Calculated properties

## SiSe2 [Cc]
PBEsol results
crystallographic density Dx: 3.829 g/cm3
average nearest-neighbor distance ⟨dNN⟩: 2.293 angstrom
lattice parameter a: 6.151 angstrom
lattice parameter b: 10.32 angstrom
cell parameter along the c axis: 10.17 angstrom
∠(a, c) of the conventional cell: 91.60 deg
lab value: SiSe2 (Ibam): density = 3.65 g/cm³

## orthorhombic ordered Sc₀.₆₂₅In₀.₃₇₅N [Immm, #71]
HSE06 results
crystallographic density Dx: 6.005 g/cm3
average nearest-neighbor distance ⟨dNN⟩: 2.233 angstrom
lattice parameter a: 4.544 angstrom
lattice parameter b: 4.561 angstrom
cell parameter along the c axis: 18.18 angstrom
⟨d⟩ from the In site to its 6 NNs: 2.292 angstrom